Simulation summary

At the r2SCAN level, a (116)-oriented surface of Mn-Fe-Al compound Mn2Fe5Al in I4/mmm shows a surface energy of 2.36 J/m².
At the r2SCAN+U+rVV10 level, a (121)-oriented surface of orthorhombic CaMoO3 shows a surface energy of 1.56 J/m².
According to HSE06, Mg3WO6 in P21/c has a theoretical E_gap of 4.74 eV.
According to r2SCAN+rVV10, a (20-21)-oriented surface of zirconium nitride Zr6N in P-31m has an electron work function of 3.30 eV.
Experimentally, CdS (P63mc) has a band gap of 2.4 eV (bulk). At the HSE06 level, wurtzite CdS shows a theoretical E_gap of 2.18 eV.
According to r2SCAN, CuLaOSb in P4/nmm has a volume per atom of 20.6 A^3/atom.
According to the study of adsorption in HSE06 (starting from r2SCAN's structures), a (111)-oriented surface of double perovskite Ba2MoNiO6 has a HSE06 adsorption energy of H2O of -0.57 eV.
According to r2SCAN, Zr4TiSiSb2 in I4/mcm has a total magnetic moment per atom of 0.00 μB per atom.
According to HSE06, Cu6SnWS8 in P-4m2 has an E_f of -0.42 eV per atom.
According to r2SCAN, a (001)-oriented surface of dysprosium copper antimonide Dy4Cu3Sb8 in I-42m has an E_ads(N) from r2SCAN of 0.00 eV.
At the r2SCAN level, the Tm-Ag-Pb compound TmAgPb in P-62m (remark: 4f levels left out) shows a theoretical E_gap of 0.00 eV.
At the r2SCAN+rVV10 level, the rubidium magnesium oxide Rb2MgO2 in Ibam shows an E_f of -1.88 eV per atom.
At the r2SCAN level, YTaN3 in P21/c shows a theoretical density of 8.16 g cm⁻³, a formation energy ΔEcp relative to the most competing phases of 123 meV atom⁻¹ and a cohesive energy of 6.66 eV per atom.
According to r2SCAN+U, the yttrium copper oxide Y2Cu2O5 in Pna21 has a B0 of 130 GPa.
At the r2SCAN level, a neutral Cu vacancy (V_Cu) in Cu2GeSTe3Zn in Cm (Cu-rich growth conditions) shows a formation enthalpy of 0.36 eV.
At the r2SCAN+rVV10 level, the zirconium aluminum nitride Zr3AlN in Cmcm shows an E_f of -1.12 eV per atom.
According to HSE06, Bi3FeO6 in Cmc21 has a theoretical smallest valence-to-conduction band separation at the same k-point of 3.44 eV.
At the r2SCAN level, a neutral Si vacancy (V_Si) in beta-BeLi2O4Si shows a M_tot(with vacancy) − M_tot(pristine) of 0.00 Bohr magnetons.
According to r2SCAN, TiIr in P4/mmm has a shear modulus of elasticity of 90 GPa and a Young's modulus of elasticity of 241 GPa.
According to r2SCAN, a (010)-oriented surface of hafnium gallium germanide HfGaGe in Cmcm has a r²SCAN adsorption energy E_ads of molecularly adsorbed CH4 of -0.06 eV.
At the G₀W₀@r2SCAN (with r2SCAN's spin-orbit coupling added) level, c-In2O3 shows a theoretical minimum direct band gap (G0W0+SOC) of 2.90 eV and a theoretical energy of the minimum direct gap above Eg in G₀W₀ with SO coupling of 0.00 eV.
According to r2SCAN+U+rVV10, a (001)-oriented surface of bismuth nickel scandium oxide Bi3Ni4ScO12 in P1 (remark: may be polar) has a surface energy of 1.18 J/m².
According to r2SCAN, the cobalt platinum silicide CoPt3Si8 in Pm-3m has an E_f of -0.43 eV per atom.
At the r2SCAN level, O6SbSc3 in R-3 shows a total magnetic moment per atom of 0.00 μB per atom.
According to r2SCAN, Ag6ZnIn3 in P21/m has an E_f of -0.03 eV per atom.
At the r2SCAN level, the (011) surface of Sr4ZrN4 in P-1 shows a VBM depth below vacuum of 1.93 eV.
At the r2SCAN level, a (010)-oriented surface of Zr-Ti-Bi compound ZrTi2Bi in Cmcm shows an electron work function of 3.12 eV.
At the r2SCAN level, a (107)-oriented surface of Ta-Ni compound Ta3Ni4 in I4/mmm (spin-restricted) shows a surface energy of 2.81 J/m².
According to r2SCAN+U+rVV10, a (10-11)-oriented surface of K3Na8Fe(NO3)2(SO4)6·6H2O in R-3 has a surface energy of 0.40 J/m².
According to a hydrogen-like model (on r2SCAN's band mass), Hg on In's site in wurtzite InAs in P63mc (remark: a hydrogen-like estimate) has an acceptor energy level EA measured from the top of the valence band of 0.04 eV and a deepest defect transition level, from the nearer of the VBM and CBM of 0.04 eV.
According to the study of doping limits (r2SCAN, against HSE06's band edges), the barium zinc sulfide Ba2ZnS3 in Pnma has an n-type Fermi-level pinning position below the conduction band edge of 0.22 eV, a p-type doping limit relative to the valence band maximum of 0.20 eV and a larger of the doping-limit offsets EC − E_lim(n) and E_lim(p) − EV of 0.22 eV.
According to HSE06, BrNd3S8Si2 in C2/c (remark: 4f moments left out) has a total magnetic moment per atom of 0.00 μB per atom.